According to DFT (r2SCAN), YTi2Si4 (space group Immm) has a theoretical E_gap of 0.00 eV.

At the hybrid DFT (HSE06) level, M-fergusonite LuNbO4 shows a theoretical E_gap of 5.23 eV.

At the hybrid DFT (HSE06) level, Ba2Cu2O5 (space group Pna21) shows a theoretical E_gap of 2.55 eV.

At the DFT (r2SCAN) level, Mn2 Si1 Ta1 (space group Fm-3m) shows a theoretical E_gap of 0.00 eV.

According to hybrid DFT (HSE06), Cs1 In7 S9 (space group Pmmn) has a theoretical E_gap of 2.48 eV.

At the hybrid DFT (HSE06) level, Ge2 La6 Se1 Te3 (space group C2/m) shows a theoretical E_gap of 0.00 eV.

According to hybrid DFT (HSE06), In6 O12 Sb1 (space group R-3) has a theoretical E_gap of 0.00 eV.

According to DFT (r2SCAN), Al3 Ir1 Ti2 (space group P63/mmc) has a theoretical E_gap of 0.00 eV.

At the hybrid DFT (HSE06) level, Li1 O5 P1 Zr1 (space group C2/c) shows a theoretical E_gap of 6.19 eV.

At the hybrid DFT (HSE06) level, Nb2CSe2 (space group R-3m) shows a theoretical E_gap of 0.00 eV.

According to hybrid DFT (HSE06), Rb2KMn2F7 (space group I4/mmm) has a theoretical E_gap of 5.02 eV.

At the hybrid DFT (HSE06) level, C1 F2 Ho1 Tb1 (space group P3m1) (remark: 4f levels left out) shows a theoretical E_gap of 1.88 eV.

According to DFT (r2SCAN), Al4 Ru5 Si1 (space group P4/mmm) has a theoretical E_gap of 0.00 eV.

At the hybrid DFT (HSE06) level, Ce1 F5 Rb1 (space group C2/c) shows a theoretical E_gap of 4.72 eV.

At the hybrid DFT (HSE06) level, Ba1 Cu1 Na2 O8 V2 (space group C2/c) shows a theoretical E_gap of 3.92 eV.

According to r2SCAN+rVV10, C4H10CuN12 (space group P21/c) has a theoretical E_gap of 1.58 eV.

At the hybrid DFT (HSE06) level, F6 In1 Na2 Tl1 (space group R3) shows a theoretical E_gap of 5.24 eV.

At the DFT (r2SCAN) level, Ag3 Pt1 (space group Pm-3m) shows a theoretical E_gap of 0.00 eV.

At the hybrid DFT (HSE06) level, O12 Sm5 V2 (space group C2/m) (remark: 4f levels left out) shows a theoretical E_gap of 1.58 eV.

According to hybrid DFT (HSE06), Cl6 Pu1 V1 (space group C2/m) has a theoretical E_gap of 1.73 eV.

At the hybrid DFT (HSE06) level, C22H4F10N4O2 (space group P-1) shows a theoretical E_gap of 3.08 eV.

According to r2SCAN+rVV10, Br2 In1 Na1 (space group Fd-3m) has a theoretical E_gap of 2.44 eV.

At the hybrid DFT (HSE06) level, Ca1 Cl6 K1 Tl1 (space group P-31c) shows a theoretical E_gap of 3.88 eV.

At the hybrid DFT (HSE06) level, ZnCo2Se4 (space group Fd-3m) shows a theoretical E_gap of 1.08 eV.

According to hybrid DFT (HSE06), Ag1 Np1 O5 Se1 (space group P21/c) has a theoretical E_gap of 3.94 eV.

According to hybrid DFT (HSE06), Ce1 Nd1 S4 Tl2 (space group P2/m) (remark: 4f levels left out) has a theoretical E_gap of 2.35 eV.

According to hybrid DFT (HSE06), Sc2PuS4 (space group Cmcm) has a theoretical E_gap of 0.00 eV.

According to hybrid DFT (HSE06), ordered TlSe0.5S0.5 (space group Fmmm) has a theoretical E_gap of 0.69 eV.

According to hybrid DFT (HSE06), BaLaMnSe4 (space group Cmcm) has a theoretical E_gap of 0.00 eV.

According to hybrid DFT (HSE06), Li2 O4 Os1 (space group P-1) has a theoretical E_gap of 1.91 eV.

At the hybrid DFT (HSE06) level, FrLiSe (space group P4/nmm) shows a theoretical E_gap of 2.86 eV.

According to hybrid DFT (HSE06), Dy3 S6 Tm1 (space group R-3) (remark: 4f levels left out) has a theoretical E_gap of 3.62 eV.